Computed values

gaseous SnCl3(NMe2), name: trichloro(dimethylamido)tin by binary-encounter-Bethe (BEB) theory on G0W0 levels//ωB97X-D3(BJ) (remark: this method missed its lab check) => maximum total electron-impact ionization cross section 21.7 Å²
gaseous Sr(O2CH), name: (formato)strontium by binary-encounter-Bethe (BEB) theory on G0W0 levels//ωB97X-D3(BJ) (remark: this method missed its lab check) => maximum total electron-impact ionization cross section 9.68 Å²
gaseous SiCl2(C2H4), name: dichloro(ethylene)silicon by binary-encounter-Bethe (BEB) theory on G0W0 levels//ωB97X-D3(BJ) (remark: this method missed its lab check) => maximum total electron-impact ionization cross section 15.3 Å²
gaseous As(OMe)3, name: trimethoxyarsine by binary-encounter-Bethe (BEB) theory on G0W0 levels//ωB97X-D3(BJ) (remark: this method missed its lab check) => maximum total electron-impact ionization cross section 17.9 Å²
gaseous Ta(NtBu)(OH)2, name: (tert-butylimido)dihydroxotantalum by binary-encounter-Bethe (BEB) theory on G0W0 levels//ωB97X-D3(BJ) (remark: not checked against measurements) => maximum total electron-impact ionization cross section 23.7 Å², electron energy at the ionization cross section maximum 74 eV
gaseous MoO2(acac)2, name: bis(acetylacetonato)dioxomolybdenum by binary-encounter-Bethe (BEB) theory on G0W0 levels//ωB97X-D3(BJ) (remark: not checked against measurements) => maximum total electron-impact ionization cross section 39.1 Å², electron energy at the ionization cross section maximum 82 eV
gaseous InH(NMe2), name: (dimethylamido)hydridoindium by binary-encounter-Bethe (BEB) theory on Hartree-Fock orbitals with an ωB97M-V threshold (remark: this method missed its lab check) => maximum total electron-impact ionization cross section 12.5 Å²
gaseous TaF5, name: tantalum pentafluoride by binary-encounter-Bethe (BEB) theory on G0W0 levels//ωB97X-D3(BJ) (remark: not checked against measurements) => maximum total electron-impact ionization cross section 9.39 Å², electron energy at the ionization cross section maximum 118 eV
gaseous BMeCl2, name: dichloro(methyl)borane by binary-encounter-Bethe (BEB) theory on Hartree-Fock orbitals with an ωB97M-V threshold (remark: this method missed its lab check) => maximum total electron-impact ionization cross section 10.5 Å²
gaseous PbS, name: lead monosulfide by binary-encounter-Bethe (BEB) theory on Hartree-Fock orbitals with an ωB97M-V threshold (remark: this method missed its lab check; too low, as an outer core shell is left out) => maximum total electron-impact ionization cross section 9.34 Å²
gaseous AlCl3(C2H4), name: trichloro(ethylene)aluminium by binary-encounter-Bethe (BEB) theory on G0W0 levels//ωB97X-D3(BJ) (remark: this method missed its lab check) => maximum total electron-impact ionization cross section 18.0 Å²
gaseous YO, name: yttrium monoxide by binary-encounter-Bethe (BEB) theory on G0W0 levels//ωB97X-D3(BJ) (remark: not checked against measurements) => maximum total electron-impact ionization cross section 7.84 Å², electron energy at the ionization cross section maximum 62 eV
gaseous CdCl, name: cadmium monochloride by binary-encounter-Bethe (BEB) theory on Hartree-Fock orbitals with an ωB97M-V threshold (remark: this method missed its lab check) => maximum total electron-impact ionization cross section 7.74 Å²
gaseous SeO, name: selenium monoxide by binary-encounter-Bethe (BEB) theory on G0W0 levels//ωB97X-D3(BJ) (remark: this method missed its lab check) => maximum total electron-impact ionization cross section 5.32 Å²
gaseous Ir(OMe)3, name: trimethoxoiridium by binary-encounter-Bethe (BEB) theory on G0W0 levels//ωB97X-D3(BJ) (remark: not checked against measurements) => maximum total electron-impact ionization cross section 22.0 Å², electron energy at the ionization cross section maximum 78 eV
gaseous CaMe2, name: dimethylcalcium by binary-encounter-Bethe (BEB) theory on G0W0 levels//ωB97X-D3(BJ) (remark: this method missed its lab check) => maximum total electron-impact ionization cross section 12.1 Å²